1. tetragonal AlVSe4 (space group No. 82): PET-OMat-S (machine-learned potential) lowest zone-centre optic mode frequency (negative when imaginary) 49.68 1/cm
2. tetragonal ZrSnTe (space group No. 129): DFT (r2SCAN) lowest zone-centre optic mode frequency (negative when imaginary) 78.34 1/cm
3. trigonal Ba3SrTa2O9 (space group No. 164): DFT-PBEsol calculated band gap Eg 3.52 eV
4. trigonal ordered GaSe0.125S0.875 (space group No. 156), at 0.5 GPa: RPBE+D3 calculated direct band gap 1.659 eV